DFT results

When A15 V3Pd (space group No. 223) is calculated with WC, the density of states within about 0.4 eV of the Fermi energy is 1.362 states/eV per atom.
When Pd_{Rh} in Ti2Rh (space group No. 139) (1 in every 9 substituted) is calculated with r²SCAN+SOC (remark: doubtful), the ΔE_sub is 0.78 eV.
When neutral V_{S} (next to 1 Ni) in a sheet of NiTa2S6 (27 atoms per supercell) is calculated with HSE12s, the largest local magnetic moment (spin contribution) is 0.872 Bohr magnetons.
We ran r²SCAN+D3(BJ) on Ti_{Bi} in rhombohedral Bi2Se3 (space group No. 166) (1 in every 14 substituted) and found that its total spin moment m_s of the cell is 0.991 Bohr magnetons and its largest local magnetic moment (spin contribution) is 0.873 Bohr magnetons.